Computed values

Sr3Au2Sn3Pb (P-1) (P1 order with 0% unlike pairs) was studied in DFT (PBEsol), where its N(E) within ~0.4 eV of E$_F$ equals 0.417 states/eV per atom and its relative energy taking the Cm atomic ordering with 33% unlike-species pairs as zero equals -0.948 meV/atom.

Within r2SCAN meta-GGA, La$_2$Pt$_2$In (P4/mbm) is found to have a bulk modulus B of 88 GPa.

Within DFT (PBEsol), Nb$_4$Mn$_4$Ni$_4$Tl$_3$Ga (P$\bar{4}$3m) (in the Nb$_4$Mn$_4$Ni$_4$Al$_3$Ga lattice) is found to have a N(E) within ~0.4 eV of E$_F$ of 0.943 states/eV per atom.

Cs$_2$PoI$_6$ (Fm$\bar{3}$m) (+4.5% biaxial strain parallel to (110), zero out-of-plane strain) was studied in DFT (PBEsol) (remark: without LO-TO splitting), where its highest-frequency Γ mode without LO–TO splitting equals 138 1/cm.

Pb$_4$Sn$_2$STe$_5$ (P3m1) was studied in r2SCAN meta-GGA (remark: doubtful), where its m$_h$* (harmonic average over directions) equals 0.180 m₀.

Within r2SCAN meta-GGA, RaSrSTe (R3m) (in the BaSrSTe lattice) is found to have an electron band mass of 0.41 m₀.

Ni$_2$In$_3$ (P$\bar{3}$m1) (+1.5% uniaxial strain parallel to [11$\bar{2}$0]) was studied in DFT (PBEsol), where its N(E) within ~0.2 eV of E$_F$ equals 0.340 states/eV per atom, its total energy per atom referenced to zero strain equals 1.438 meV/atom and its σ (uniaxial, tension positive) equals 1.791 GPa.

Within r2SCAN meta-GGA, LiHg$_2$InSe$_2$S$_2$ (P$\bar{4}$) ((001) biaxial strain, ε = -1%) is found to have a lattice constant a of 5.855 Å, a cell length c of 12.04 Å, a ρ of 5.992 g/cm³, a mean NN distance of 2.503 Å, a shortest center-to-vertex distance in the In coordination polyhedron of 2.488 Å and a longest In–X distance (X = first-shell neighbor) of 2.585 Å.